Simulation summary

formula, space group, case, theory, remark, result
CdZnAs4, #9, -, r²SCAN, -, bulk modulus K 55 GPa
CuAu3Ga2Al2Te8, #81, -, HSE, -, V/N 29.4 Å^3/atom
As2Te2Se, #166, carriers: electrons, "PBEsol, with HSE06's band energies", -, "percentage of n-type resistivity due to acoustic-phonon scattering, rounded to the nearest 5% 0.00 %; HSE06 electron DOS effective mass 0.15 m0"
LuBiO3, #148, -, HSE, -, calculated direct gap E_g^dir 3.91 eV; calculated band gap with SOC 3.67 eV; ρ 9.52 g/cm³; signed distance to the hull of all other phases (positive above) 77 meV/atom
Y4Rh3, #166, -, GGA-PBEsol, -, ρ 7.21 g/cm³; signed distance to the hull of all other phases (positive above) 21 meV/atom; total DOS at the Fermi energy 0.46 per eV per atom
MgSb2, #96, -, r²SCAN+rVV10, -, ρ 4.93 g/cm³; cohesion energy 2.64 eV/atom
Mn2HTe, #4, -, r²SCAN, -, bulk modulus K 19 GPa
Cs2YReN4, #31, temperature: 300, "Boltzmann equation in PET-MAD, on a structure that the potential relaxed and DFT didn't", -, "MLIP-BTE ⟨κ_lat⟩ at room temperature 0.97 W m-1 K-1; κ_L along the highest-κ_L direction (BTE, MLIP, 300 K) 1.08 W m-1 K-1; min. principal κ_L (300 K, BTE, MLIP) 0.80 W m-1 K-1; max/min LTC anisotropy at room temperature (MLIP-BTE) 1.35; average isotopically pure lattice thermal conductivity at room temperature (BTE, machine-learning potential) 0.97 W m-1 K-1; average fractional linewidth Γ/ω at room temperature from the phonon BTE with an ML potential 2.87 %"
LiBe2GaSe4, #31, -, r²SCAN+rVV10, -, ρ 4.33 g/cm³; signed distance to the hull of all other phases (positive above) 32 meV/atom; cohesion energy 3.86 eV/atom
MgIn2I4, P42/mbc, (110) surface, r²SCAN, -, IP 5.26 eV
Pt5Te6, #166, -, r²SCAN+rVV10, -, ρ 11.20 g/cm³; signed distance to the hull of all other phases (positive above) 1 meV/atom; cohesion energy 4.54 eV/atom; total DOS at the Fermi energy 0.35 per eV per atom
HfSe, #187, -, "Boltzmann transport with scattering in proportion to the density of states (r²SCAN's bands fitted to HSE06's, with spin-orbit coupling)", -, thermopower of the undoped material at room temperature with DOS-proportional scattering 69 μV K⁻¹; Seebeck coefficient α with DOS-proportional scattering at an n-type carrier density of 10²⁰ cm⁻³ and 300 K 88 μV K⁻¹; Seebeck coefficient at room temperature and a hole concentration of 10²⁰ cm⁻³ (scattering rate proportional to the DOS) -11 μV K⁻¹
Sb2OSeS, #11, -, HSE06+D3, -, calculated VBM–CBM gap 0.00 eV
Li2BeSnTe4, #7, -, r²SCAN+rVV10, -, V/N 29.3 Å^3/atom
CaTi(BO3)2, R-3, -, HSE, -, calculated direct gap E_g^dir 4.97 eV; ρ 3.26 g/cm³; signed distance to the hull of all other phases (positive above) 16 meV/atom
KVMo2Se6, #189, -, r²SCAN, -, bulk modulus K 37 GPa
Ba4NiP2, #122, "(211) surface, no spin", r²SCAN, perhaps lowered by a distortion, surface energy γ 0.53 J/m²
TaPdPt2, #139, -, r²SCAN, -, V/N 15.4 Å^3/atom
Cs4Hg3ZnIn2Ga2Te12, #15, (001) surface, r²SCAN, -, surface energy γ 0.15 J/m²
In3AsSe6, P-1, -, r²SCAN's bands fitted to HSE06's (with spin-orbit coupling), -, "electronic band gap used (HSE06 hybrid functional, spin-orbit effects included) 1.40 eV"
NiGeO3, #148, -, r²SCAN+U+rVV10, -, formation energy from the elements -1.67 eV/atom
Cs2CoSnO4, #82, -, r²SCAN+U, the magnetic order is undecided, maximum atomic magnetic moment μ_max 2.50 μB; magnetization 0.00 T; energy advantage of parallel spin alignment over the best alternative arrangement 0.0 meV per magnetic atom
PbSn2O6, #14, (011) surface, r²SCAN, -, IP 7.50 eV
CsTlZrTe3, #14, "temperature: 300, mass of: Tl, mass: 85.5", "Boltzmann equation in r²SCAN, with Tl's mass set to 85.5", -, average frequency-normalised phonon broadening at room temperature from Boltzmann transport in r2SCAN with a modified mass for one element 8.89 %
Cs2TiMo3O12, #5, -, r²SCAN, -, magnetic moment 0.00 Bohr magnetons per atom
Nb2Ni, #136, -, "r²SCAN, quasi-harmonic to first order", -, direction-averaged linear expansion coefficient α_L(300 K) computed with the r2SCAN functional 7.3 ppm/°C; linear thermal expansivity α averaged from 300 K to 1000 K using the r2SCAN meta-GGA 7.7 ppm/°C; average Grüneisen parameter at room temperature (r2SCAN) 1.62; isochoric temperature derivative of pressure at room temperature from r2SCAN 4.22 MPa/K
ZnAs2, P21/c, "temperature: 900, bands: hse06, carriers: electrons, doping: 19", "strained cells' levels (r²SCAN, without spin-orbit coupling)", -, conduction-band deformation potential 2.9 eV
Ti4NbN5, I4/m, -, linear response in r²SCAN, -, λ 0.86
Cu3AuBe4, R3, -, r²SCAN, -, magnetic moment 0.00 Bohr magnetons per atom
Hf3Be4C5, #166, -, r²SCAN, -, electron-phonon-coupling-weighted log-average phonon energy 44.6 meV; λ_ep⟨(ħω)²⟩ with the r²SCAN functional 675 meV²
HgAl2Te4, #7, -, r²SCAN+rVV10, -, V/N 32.2 Å^3/atom
Pd3Pt5Se8, #81, "temperature: 300, grain: 50, mass of: Pt, mass: 106.4", "Boltzmann equation in r²SCAN, with Pt's mass set to 106.4", -, "κ_l,avg (300 K, BTE, r2SCAN, mass of one element modified) 12.82 W m-1 K-1; lattice thermal conductivity along the most conductive direction at room temperature (BTE, r2SCAN, atomic mass of one element changed) 13.67 W m-1 K-1; lowest directional κ_L at room temperature (r2SCAN, phonon BTE, mass of one element altered) 11.13 W m-1 K-1; ratio of maximum to minimum directional lattice thermal conductivity at room temperature from the Boltzmann transport equation with r2SCAN and an altered atomic mass for one element 1.23; isotopically pure average lattice thermal conductivity at room temperature (r2SCAN, BTE, one element's mass changed) 13.07 W m-1 K-1; average frequency-normalised phonon broadening at room temperature from Boltzmann transport in r2SCAN with a modified mass for one element 0.47 %"